Computed values

When Rb₂O₂ (rubidium peroxide) (Immm) is calculated with the study of doping limits (r²SCAN, against HSE06's band edges), the E_pin(p-type) − E_VBM is -0.56 eV and the n-type dopability limit below the conduction-band minimum (CBM) is 1.04 eV.

When ZnAg₂O₂ (P4₁2₁2) is calculated with the study of doping limits (r²SCAN, against HSE06's band edges), the E_pin(p-type) − E_VBM is -0.68 eV, the n-type dopability limit below the conduction-band minimum (CBM) is 0.02 eV and the lesser of the p-type doping limit above E_V and the n-type doping limit below E_C is -0.68 eV.

We ran the study of doping limits (r²SCAN, against HSE06's band edges) on GeSb2O7 (C2/c) and found that its E_pin(p-type) − E_VBM is 2.49 eV and its n-type dopability limit below the conduction-band minimum (CBM) is -0.80 eV.

We ran the study of doping limits (r²SCAN+rVV10, against HSE06's band edges) on InRhS3 (R3m) and found that its E_pin(p-type) − E_VBM is -0.08 eV and its n-type dopability limit below the conduction-band minimum (CBM) is 0.45 eV.